DFT results

| compound | system | method | smallest-magnitude principal value of the ¹³C hyperfine tensor [MHz] | middle principal component of the carbon-13 HFC tensor (ordered by magnitude) [MHz] | principal ¹³C hyperfine coupling constant of largest magnitude [MHz] | core spin-polarisation contribution to the ¹³C Fermi contact term [MHz] |
|---|---|---|---|---|---|---|
| 4H-silicon carbide | point defect Cd_Si, 4H polytype, charge 0, spin 1, on the hexagonal site of Si, about Cs symmetry, nucleus: C with 3 Si at 1.84 to 1.86 Å and 1 Cd at 2.20 Å, with the most spin, mean of 3 alike | DFT-HSE06 | -0.38 | -2.53 | 55.7 | -23.2 |